triclinic AgLiAs₂S₄ (#1); r2SCAN; net spin moment 0.0 μ_B/atom
monoclinic Ni₃CaO₆ (#12); r2SCAN+rVV10; net spin moment 0.0 μ_B/atom
tetragonal Na₅N₈ (#139); r2SCAN; calculated energy band gap 0.0 eV
Lu3CuSiS7 (P63); r2SCANh; calculated energy band gap 3.0 eV